compound & case & method & remark & isotropic ¹¹⁵In hyperfine coupling [MHz] & principal ¹¹⁵In hyperfine value (smallest in size) [MHz] & principal ¹¹⁵In hyperfine value (middle in size) [MHz] & principal ¹¹⁵In hyperfine value (largest in size) [MHz] \\
\hline
a-InGaZnO₄ model prepared by cooling at 3 K/ps & In atom (neighbours O at 2.12, 2.13, 2.16, 2.18 and 2.23 Å; nearest metal Zn at 2.90 Å; 4.95 Å from the defect) at an O vacancy (charge +1; the missing O was bonded to 1 In, 1 Ga and 1 Zn; nearest metals Ga at 1.9 Å, In at 2.1 Å, Zn at 2.2 Å, Ga at 3.6 Å and Ga at 3.7 Å) & HSE06 on r2SCAN geometries & not checked against measurements; a learned potential made the glass; this method's Ga and In couplings were 30 to 70% too small in two measured radicals; the isotropic part lacks core polarization; this form is never the stable one in HSE06 & 108 & 106 & 106 & 113 \\